hydroxylated monoclinic HfO2(-111), with 2.3 terminal OH, 2.3 bridging OH and 2.3 H2O per nm², surface Hf atom (bonded to 6 O, and to O of the adsorbate; 1.9 Å below the adsorbate-free surface's top heavy atom) beside reacted hexafluoroacetylacetone (enol) (split into C5HF6O2 (on Hf) and H (on O)), coverage 0.76 per nm²; PBEsol ΔSCF on r2SCAN+rVV10 geometries (remark: its lab check passed, but had no case like this; its calibration, in a metal, may not carry over; other products may be lower; less sure for a transition metal in a compound); Hf 4f7/2 core-level binding energy (CLBE, from the surface's pre-adsorption vacuum level, aligned to one measured peak): 20.95 eV